| formula | system | functional | remark | result |
|---|---|---|---|---|
| native oxide of Co metal (wurtzite CoO(0001) model, 5.7 bridging OH groups per nm²) | reaction [C5H7O2]* + Ru(tmm)(CO)3 → [C5H7O2]Ru(tmm)(CO)2* + CO (Ru(tmm)(CO)3 = tricarbonyl(trimethylenemethane)ruthenium) at a full inhibitor layer of acetylacetone (enol) (bound by Hacac + OH* → C5H7O2* + H2O; 2.8 per nm²), A = 1.40 nm² per cell | HSE06-D3(BJ)//r2SCAN+rVV10 | not checked against measurements; from a constrained structure, not a true saddle; other bonds change too | transition-state energy (relative to the separated reactants) 4.31 eV; activation barrier (from the adsorbed state) 4.84 eV |
| silicon-rich hydrogenated amorphous silicon nitride (SiN:H) with 13% H (modelled as Si52N56H16) | reaction Si-N + H2O → Si-OH + H-N of one molecule with one Si-N bond, at one 1.81 Å bond picked for a low product, with the attacked Si bonded to 1 H, 2 N and 1 Si, and the leaving N to 3 Si at angles of 107° and 133° to the bond | PBE0-D3(BJ) on r2SCAN+rVV10 geometries | barely checked against measurements; the glass is a bond-switching model; probably about 0.2 eV too low, to judge by coupled cluster on molecules; includes a lasting rearrangement of the glass | transition-state energy (relative to the free gas and the empty glass) 0.55 eV |
| bare (0001) face of ruthenium | reaction Ru(tmm)(CO)3 → C7H5O3Ru* + H* (by C-H scission; Ru(tmm)(CO)3 = tricarbonyl(trimethylenemethane)ruthenium) at a full inhibitor layer of methanesulfonic acid (bound by MeSO3H → CH3SO3* + ½ H2; 5.7 per nm²), A = 1.57 nm² per cell | optB88-vdW//r2SCAN+rVV10 | not checked against measurements; a higher saddle may lie on the way; an inhibitor lifts off the surface, over an unknown barrier; includes a rearrangement of the surface; the inhibitors move aside, over an unknown barrier | transition-state energy (relative to the separated reactants) 2.16 eV; activation barrier (from the adsorbed state) 2.69 eV; shift of the transition-state energy by the inhibitor (inhibited less uninhibited surface, each at its best site) 4.89 eV |
| a-Ta2O5 with a surface OH coverage of 4.7 per nm² | reaction [C5H7O2]* + MoCl5 → Cl* + [C5H7O2]MoCl4* at a full inhibitor layer of acetylacetone (enol) (bound by Hacac + OH* → C5H7O2* + H2O; 3.1 per nm²), less one molecule per cell,, A = 1.27 nm² per cell | rev-vdW-DF2//r2SCAN+rVV10 | not checked against measurements; one patch of a glass that a learned potential made; the slab has a lower form | transition-state energy (relative to the separated reactants) 0.18 eV; activation barrier (from the adsorbed state) 1.42 eV |
| bare (111) face of copper | reaction [C2H5S]* + Ru(tmm)(CO)3 → [C2H5S]Ru(tmm)(CO)2* + CO (Ru(tmm)(CO)3 = tricarbonyl(trimethylenemethane)ruthenium) at a full inhibitor layer of ethanethiol (bound by EtSH → C2H5S* + ½ H2; 6.1 per nm²), A = 1.48 nm² per cell | r2SCAN+rVV10 | not checked against measurements; from a constrained structure, not a true saddle; other bonds change too; the true top may be higher | transition-state energy (relative to the separated reactants) 2.16 eV; activation barrier (from the adsorbed state) 2.49 eV |
| (3 NH2 + 1 NH3) per 4 top Al atoms on AlN(0001) | reaction N-H* + Ru(EtCp)2 → N-Ru(EtCp)* + EtCpH (Ru(EtCp)2 = bis(ethylcyclopentadienyl)ruthenium), A = 1.00 nm² per cell | rev-vdW-DF2//r2SCAN+rVV10 | r2SCAN+rVV10 missed its lab check on barriers; a lower path may exist; the polar slab has an unscreened field | transition-state energy (relative to the separated reactants) 2.79 eV |
| bare W(110) | reaction [C2H5O]* + Hf(MeCp)2Me(OMe) → Me* + [C2H5O]Hf(MeCp)2(OMe) (Hf(MeCp)2Me(OMe) = methoxo(methyl)bis(methylcyclopentadienyl)hafnium) at a full inhibitor layer of ethanol (bound by EtOH → C2H5O* + ½ H2; 6.7 per nm²), 1.48 nm² cell | rev-vdW-DF2//r2SCAN+rVV10 | not checked against measurements; a higher saddle may lie on the way; an inhibitor lifts off the surface, over an unknown barrier; includes a rearrangement of the surface; the top may be a constrained point on the way into the layer | transition-state energy (relative to the separated reactants) 2.40 eV |
| a-Al2O3 with a surface OH coverage of 7.2 per nm² | reaction O-H* + MoO2Cl2 → O-MoO2Cl* + HCl at a full inhibitor layer of iodoethane (bound by EtI + H* → C2H5* + HI; 4.5 per nm²), less one molecule per cell,, A = 1.11 nm² per cell | ωB97M-V//r2SCAN+rVV10 | not checked against measurements; one patch of a glass that a learned potential made; the slab has a lower form | transition-state energy (relative to the separated reactants) -0.40 eV; activation barrier (from the adsorbed state) 0.83 eV; reaction energy (from the separated reactants to the adsorbed products) -0.90 eV; reaction energy (from the separated reactants to the separated products) -0.57 eV |